Computed values

Q: What does r²SCAN give for Rh_i in amorphous Ni60Nb40 (relaxed from the largest voids, site-averaged) (remark: this method missed its lab check; a learned potential made the glass; other atoms move most in some hops; single hops understate the barrier to diffusion)?
A: The minimum migration energy for one hop is 1.28 eV.

Q: What does r²SCAN give for Mo_i in amorphous Ru50Zr50 (relaxed from the largest voids, site-averaged) (remark: this method missed its lab check; a learned potential made the glass; some hops end in hardly any well; other atoms move most in some hops; some hops don't start from their lowest state; single hops understate the barrier to diffusion)?
A: The minimum migration energy for one hop is 0.98 eV.

Task: estimate the RPBE on r2SCAN geometries result for Al_i in amorphous TaC (relaxed from the largest voids, site-averaged) (remark: the same calculation in r2SCAN missed its lab check; a learned potential made the glass; the glass settled further at some sites; other atoms move most in some hops; single hops understate the barrier to diffusion).
Answer: minimum migration energy for one hop 1.68 eV and E_sol(TS) of the lowest-barrier hop, ref. bulk Al 1.36 eV

Task: estimate the PBEsol on r2SCAN geometries result for Ag_i in amorphous WSi2 (relaxed from the largest voids, site-averaged) (remark: the same calculation in r2SCAN missed its lab check; a learned potential made the glass; other atoms move most in some hops; single hops understate the barrier to diffusion).
Answer: minimum migration energy for one hop 1.50 eV and E_sol(TS) of the lowest-barrier hop, ref. bulk Ag 2.02 eV

Task: estimate the PBEsol on r2SCAN geometries result for an extra Zr atom in amorphous Ta2N (relaxed from the largest voids, mean over sites) (remark: the same calculation in r2SCAN missed its lab check; a learned potential made the glass; other atoms move most in some hops; the glass settled further at some sites; single hops understate the barrier to diffusion).
Answer: minimum migration energy for one hop 2.55 eV and E_sol(TS) of the lowest-barrier hop, ref. bulk Zr 1.70 eV

Task: estimate the RPBE on r2SCAN geometries result for Ti_i in amorphous W36Si14N50 (relaxed from the largest voids, site-averaged) (remark: the same calculation in r2SCAN missed its lab check; a learned potential made the glass; some hops don't start from their lowest state; the glass settled further at some sites; other atoms move most in some hops; single hops understate the barrier to diffusion).
Answer: minimum migration energy for one hop 1.32 eV and E_sol(TS) of the lowest-barrier hop, ref. bulk Ti -0.48 eV

Q: What does r²SCAN give for Rh_i in amorphous TiSi (relaxed from the largest voids, site-averaged) (remark: this method missed its lab check; a learned potential made the glass; other atoms move most in some hops; single hops understate the barrier to diffusion)?
A: The minimum migration energy for one hop is 1.62 eV and the E_sol(TS) of the lowest-barrier hop, ref. bulk Rh is 0.17 eV.

Q: What does RPBE on r2SCAN geometries give for Ta_i in amorphous W4N (relaxed from the largest voids, site-averaged) (remark: the same calculation in r2SCAN missed its lab check; a learned potential made the glass; single hops understate the barrier to diffusion)?
A: The minimum migration energy for one hop is 2.58 eV and the E_sol(TS) of the lowest-barrier hop, ref. bulk Ta is 2.95 eV.

Q: What does r²SCAN give for Li_i in amorphous Ta36Si14N50 (relaxed from the largest voids, site-averaged) (remark: this method missed its lab check; a learned potential made the glass; the glass settled further at some sites; other atoms move most in some hops; single hops understate the barrier to diffusion)?
A: The minimum migration energy for one hop is 1.56 eV and the E_sol(TS) of the lowest-barrier hop, ref. bulk Li is 0.42 eV.

Q: What does RPBE on r2SCAN geometries give for Mg_i in amorphous TaC (relaxed from the largest voids, site-averaged) (remark: the same calculation in r2SCAN missed its lab check; a learned potential made the glass; the glass settled further at some sites; other atoms move most in some hops; single hops understate the barrier to diffusion)?
A: The minimum migration energy for one hop is 1.81 eV and the E_sol(TS) of the lowest-barrier hop, ref. bulk Mg is 1.32 eV.

Task: estimate the PBEsol on r2SCAN geometries result for an extra K atom in amorphous Ta4N5 (relaxed from the largest voids, mean over sites) (remark: the same calculation in r2SCAN missed its lab check; a learned potential made the glass; single hops understate the barrier to diffusion).
Answer: minimum migration energy for one hop 3.64 eV and E_sol(TS) of the lowest-barrier hop, ref. bulk K 4.20 eV

Q: What does PBEsol on r2SCAN geometries give for Ir_i in amorphous W4N (relaxed from the largest voids, site-averaged) (remark: the same calculation in r2SCAN missed its lab check; a learned potential made the glass; single hops understate the barrier to diffusion)?
A: The minimum migration energy for one hop is 1.94 eV and the E_sol(TS) of the lowest-barrier hop, ref. bulk Ir is 2.01 eV.

Task: estimate the RPBE on r2SCAN geometries result for Cu_i in amorphous Pd80Si20 (relaxed from the largest voids, site-averaged) (remark: the same calculation in r2SCAN missed its lab check; a learned potential made the glass; some hops end in hardly any well; single hops understate the barrier to diffusion).
Answer: minimum migration energy for one hop 0.80 eV

Q: What does r²SCAN give for Rh_i in amorphous Ti38B25N37 (relaxed from the largest voids, site-averaged) (remark: this method missed its lab check; a learned potential made the glass; some hops end in hardly any well; single hops understate the barrier to diffusion)?
A: The minimum migration energy for one hop is 1.07 eV and the E_sol(TS) of the lowest-barrier hop, ref. bulk Rh is 1.20 eV.

Q: What does PBEsol on r2SCAN geometries give for an extra Al atom in amorphous Ni50Zr50 (relaxed from the largest voids, mean over sites) (remark: the same calculation in r2SCAN missed its lab check; a learned potential made the glass; single hops understate the barrier to diffusion)?
A: The minimum migration energy for one hop is 1.02 eV.

Task: estimate the r²SCAN result for vanadium interstitial in amorphous Ta4N5 (relaxed from the largest voids, site-averaged) (remark: this method missed its lab check; a learned potential made the glass; the electronic state varies in some hops; the glass settled further at some sites; single hops understate the barrier to diffusion).
Answer: minimum migration energy for one hop 1.21 eV and E_sol(TS) of the lowest-barrier hop, ref. bulk V 0.84 eV

Task: estimate the PBEsol on r2SCAN geometries result for Ag_i in amorphous Cu50Ta50 (relaxed from the largest voids, site-averaged) (remark: the same calculation in r2SCAN missed its lab check; a learned potential made the glass; single hops understate the barrier to diffusion).
Answer: minimum migration energy for one hop 1.27 eV

Q: What does RPBE on r2SCAN geometries give for Cu_i in amorphous WSi2 (relaxed from the largest voids, site-averaged) (remark: the same calculation in r2SCAN missed its lab check; a learned potential made the glass; other atoms move most in some hops; some hops don't start from their lowest state; single hops understate the barrier to diffusion)?
A: The minimum migration energy for one hop is 0.66 eV and the E_sol(TS) of the lowest-barrier hop, ref. bulk Cu is 0.70 eV.

Q: What does RPBE on r2SCAN geometries give for In_i in amorphous Ta36Si14N50 (relaxed from the largest voids, site-averaged) (remark: the same calculation in r2SCAN missed its lab check; a learned potential made the glass; other atoms move most in some hops; the glass settled further at some sites; single hops understate the barrier to diffusion)?
A: The minimum migration energy for one hop is 1.63 eV and the E_sol(TS) of the lowest-barrier hop, ref. bulk In is 3.48 eV.

Q: What does RPBE on r2SCAN geometries give for W_i in amorphous W50Si20N30 (relaxed from the largest voids, site-averaged) (remark: the same calculation in r2SCAN missed its lab check; a learned potential made the glass; the glass settled further at some sites; other atoms move most in some hops; single hops understate the barrier to diffusion)?
A: The minimum migration energy for one hop is 1.63 eV and the E_sol(TS) of the lowest-barrier hop, ref. bulk W is 2.24 eV.

Task: estimate the PBEsol on r2SCAN geometries result for an extra B atom in amorphous WN (relaxed from the largest voids, mean over sites) (remark: the same calculation in r2SCAN missed its lab check; a learned potential made the glass; the glass settled further at some sites; single hops understate the barrier to diffusion).
Answer: minimum migration energy for one hop 1.35 eV and E_sol(TS) of the lowest-barrier hop, ref. bulk B 1.37 eV

Q: What does r²SCAN give for W_i in amorphous Ti42C17N41 (relaxed from the largest voids, site-averaged) (remark: this method missed its lab check; a learned potential made the glass; the glass settled further at some sites; single hops understate the barrier to diffusion)?
A: The minimum migration energy for one hop is 1.29 eV and the E_sol(TS) of the lowest-barrier hop, ref. bulk W is 2.35 eV.

Q: What does r²SCAN give for P_i in amorphous WN (relaxed from the largest voids, site-averaged) (remark: this method missed its lab check; a learned potential made the glass; the glass settled further at some sites; some hops don't start from their lowest state; other atoms move most in some hops; single hops understate the barrier to diffusion)?
A: The minimum migration energy for one hop is 1.48 eV and the E_sol(TS) of the lowest-barrier hop, ref. bulk P is 2.17 eV.

Q: What does PBEsol on r2SCAN geometries give for Ta_i in amorphous Ti42Si8N50 (relaxed from the largest voids, site-averaged) (remark: the same calculation in r2SCAN missed its lab check; a learned potential made the glass; single hops understate the barrier to diffusion)?
A: The minimum migration energy for one hop is 1.79 eV and the E_sol(TS) of the lowest-barrier hop, ref. bulk Ta is 1.04 eV.

Task: estimate the r²SCAN result for an extra Ti atom in amorphous Ti47N33O20 (relaxed from the largest voids, mean over sites) (remark: this method missed its lab check; a learned potential made the glass; single hops understate the barrier to diffusion).
Answer: minimum migration energy for one hop 1.41 eV and E_sol(TS) of the lowest-barrier hop, ref. bulk Ti 0.59 eV

Q: What does PBEsol on r2SCAN geometries give for Al_i in amorphous TaB2 (relaxed from the largest voids, site-averaged) (remark: the same calculation in r2SCAN missed its lab check; a learned potential made the glass; other atoms move most in some hops; the glass settled further at some sites; single hops understate the barrier to diffusion)?
A: The minimum migration energy for one hop is 2.14 eV and the E_sol(TS) of the lowest-barrier hop, ref. bulk Al is 2.38 eV.

Q: What does r²SCAN give for an extra Au atom in amorphous Ta50C25N25 (relaxed from the largest voids, mean over sites) (remark: this method missed its lab check; a learned potential made the glass; other atoms move most in some hops; single hops understate the barrier to diffusion)?
A: The minimum migration energy for one hop is 2.12 eV and the E_sol(TS) of the lowest-barrier hop, ref. bulk Au is 3.65 eV.

Q: What does r²SCAN give for Rh_i in amorphous Ru50Zr50 (relaxed from the largest voids, site-averaged) (remark: this method missed its lab check; a learned potential made the glass; single hops understate the barrier to diffusion)?
A: The minimum migration energy for one hop is 1.05 eV.

Q: What does PBEsol on r2SCAN geometries give for Ti_i in amorphous Ta4N5 (relaxed from the largest voids, site-averaged) (remark: the same calculation in r2SCAN missed its lab check; a learned potential made the glass; some hops end in hardly any well; single hops understate the barrier to diffusion)?
A: The minimum migration energy for one hop is 1.48 eV and the E_sol(TS) of the lowest-barrier hop, ref. bulk Ti is -0.58 eV.

Task: estimate the r²SCAN result for Pt_i in amorphous Ti37Al27C36 (relaxed from the largest voids, site-averaged) (remark: this method missed its lab check; a learned potential made the glass; single hops understate the barrier to diffusion).
Answer: minimum migration energy for one hop 0.76 eV and E_sol(TS) of the lowest-barrier hop, ref. bulk Pt -0.79 eV

Task: estimate the RPBE on r2SCAN geometries result for K_i in amorphous Ru50Ta50 (relaxed from the largest voids, site-averaged) (remark: the same calculation in r2SCAN missed its lab check; a learned potential made the glass; single hops understate the barrier to diffusion).
Answer: minimum migration energy for one hop 1.27 eV

Task: estimate the r²SCAN result for B_i in amorphous Ti42C17N41 (relaxed from the largest voids, site-averaged) (remark: this method missed its lab check; a learned potential made the glass; single hops understate the barrier to diffusion).
Answer: minimum migration energy for one hop 1.23 eV and E_sol(TS) of the lowest-barrier hop, ref. bulk B 1.12 eV